Ba2 Ca1 F6 [I4/mmm, no. 139]
functional: TASK
electron effective mass m*: 0.87 m_e

S1 Se1 Zn2 [Cm, no. 8], +1% [100] uniaxial strain
functional: Stillinger-Weber (force field)
E$_{strain}$: 0.536 meV per atom
applied uniaxial stress (σ > 0 for tension): 0.829 GPa

Cu2 Ga1 In1 S4 [I-42m, no. 121]
functional: PET-MAD-S 1.6+D3(BJ) (machine-learned potential)
volume per atom: 19.5 Å³ per atom

6H-Ba$_{3}$SrTa$_{2}$O$_{9}$, (0001) biaxial strain, ε = +2.4%
functional: r2SCAN
E$_{strain}$: 9.063 meV per atom
average in-plane stress (σ$_{xx}$ + σ$_{yy}$)/2 (tensile > 0): 3.729 GPa

oxygen (O) [C2/m, no. 12], at p = 3 GPa
functional: TASK
remark: doubtful
orientationally averaged effective hole mass (harmonic average): 1.567 m_e

Cs3H2F [P-3m1]
functional: PET-MAD-S 1.6 (machine-learned potential)
Debye temperature from elastic wave velocities: 156.6 K

PbNb2O2F8 [P-1]
functional: HSE06
calculated electronic band gap: 5.50 eV

Cu2 Si1 Te3 [Imm2, no. 44]
functional: LDA
remark: doubtful: it includes the strain energy of another functional's geometry
heat of formation: -0.03 eV/atom

Y2TaN3O [Immm], at 5 GPa
functional: HSE06
a-axis lattice constant: 3.846 angstrom
b-axis lattice constant: 3.946 angstrom
c-axis length: 12.14 angstrom
calculated density: 7.511 g cm⁻³
mean nearest-neighbour (NN) spacing: 2.043 angstrom
distance from yttrium to the closest atom in its first coordination shell: 2.166 angstrom

CaPd2SiP [I4mm], +0.5% uniaxial strain along [100]
functional: MS0
calculated electronic band gap: 0.00 eV

F6 Sc1 W1 [Fm-3m, no. 225]
functional: PET-MAD-S 1.6 (machine-learned potential)
remark: without LO-TO splitting
highest-frequency Γ mode without LO–TO splitting: 567 cm-1

1T-HfSe2 [P-3m1], +2.25% shear strain between [11-20] and [1-100]
functional: evGW@r2SCAN
calculated electronic band gap: 1.46 eV
experiment: unstrained HfSe2 (CdI2 type, P-3m1): band gap 1.13 eV (indirect, optical absorption)